We ran r2SCAN on Fe<sub>5</sub>ZnAl<sub>6</sub> (Cmmm) and found that its Fe 3d partial density of states at the Fermi level per eV per Fe atom is 0.60, its Zn 3d partial density of states at the Fermi level per eV per Zn atom is 0.009 and its Al 3p partial density of states at the Fermi level per eV per Al atom is 0.11.

When RbNiRu<sub>2</sub>O<sub>8</sub> (C2/m) is calculated with r2SCAN+U, the magnetization M is 0.00 μ_B/atom.

We ran r2SCAN+U on Cs<sub>2</sub>ScPu<sub>3</sub>O<sub>12</sub> (C2/m) and found that its magnitude of the O spin magnetic moment with spin-orbit coupling is 0.09 μB.

We ran r2SCAN+rVV10 on NaAuBr<sub>4</sub> (P2<sub>1</sub>/c) and found that its electron effective mass at 10° from the c axis is 0.62 m_0, its m<sub>e</sub>* (10° from a*) is 0.80 m_0 and its electron effective mass along b is 3.0 m_0.

When CaZrIr (P4/nmm) is calculated with r2SCAN, the magnitude of C<sub>Q</sub>(Zr) is 24.9 MHz and the highest nuclear quadrupole resonance frequency of zirconium is 7.46 MHz.

We ran r2SCAN on MgIn<sub>2</sub> (C2/m) and found that its ε′(633 nm) is -40 and its absorptive part ε<sub>2</sub> of the complex permittivity for 633 nm light is 15.

We ran r2SCAN+rVV10 on FeIn<sub>2</sub>Te<sub>3</sub>Se (P1) and found that its effective hole mass along a direction 5° from the a axis is 1.4 m_0, its hole mass m<sub>h</sub> at 21 degrees from [10−1] is 6.8 m_0 and its hole effective mass at 4° from the normal to the ac plane is 32 m_0.

We ran r2SCAN shifted to the HSE06 gap on RbCdPO4 (P21/m) and found that its direct absorption edge (α = 1 μm⁻¹) is 5.77 eV, its calculated onset energy in excess of the band gap E<sub>g</sub> is 0.96 eV, its direct absorption edge (α = 10 μm⁻¹) is 6.52 eV, its optical absorption coefficient for vertical transitions at a wavelength of 589 nm is 0.00 per μm and its ideal solar cell efficiency for a 0.5 μm thick absorber with direct absorption only is 0.0 %.

When OsTe<sub>2</sub>Cl<sub>12</sub> (P-1) is calculated with r2SCAN+rVV10, the distance to the convex hull is 2 meV atom⁻¹, the crystal binding energy relative to isolated atoms is 2.72 eV per atom, the calculated density is 3.62 g/cm3 and the DFT+SOC formation energy is -0.758 eV per atom.

We ran r2SCAN+rVV10 on BaHg<sub>2</sub>Br<sub>6</sub> (C2/c) and found that its formation enthalpy is -1.15 eV per atom.

We ran r2SCAN on Sr<sub>2</sub>PdZn<sub>3</sub>Sn<sub>4</sub> (P-4m2) and found that its number of electrons in occupied 4d states per Pd atom is 9.5, its normalized first moment of the occupied Pd 4d projected density of states about E<sub>F</sub> is -3.00 eV, its number of electrons in occupied 3d states per Zn atom is 10, its normalized first moment of the occupied Zn 3d projected density of states about E<sub>F</sub> is -7.71 eV, its number of electrons in occupied 5s states per Sn atom is 1.7 and its normalized first moment of the occupied Sn 5s projected density of states about E<sub>F</sub> is -7.44 eV.

We ran r2SCAN on BaSi<sub>6</sub>N<sub>8</sub> (Imm2) and found that its a-axis electron effective mass is 1.1 m_0, its electron effective mass along b is 1.2 m_0 and its conduction-band effective mass along c is 2.0 m_0.

We ran r2SCAN+rVV10 on KAuAsS3 (C2/m) and found that its CBM effective mass is 0.42 m_0.

We ran r2SCAN on MgRh<sub>5</sub>Al<sub>6</sub> (Immm) and found that its ε′(633 nm) is -3.5 and its absorptive part ε<sub>2</sub> of the complex permittivity for 633 nm light is 10.

When Sr2NH (R-3m) is calculated with r2SCAN, the energy separation between the two highest valence bands is 0.00 eV.

When CrRu6Al5 (Cmmm) is calculated with r2SCAN, the Cr 3d partial density of states at the Fermi level per eV per Cr atom is 0.54, the Ru 4d partial density of states at the Fermi level per eV per Ru atom is 0.87 and the Al 3p partial density of states at the Fermi level per eV per Al atom is 0.10.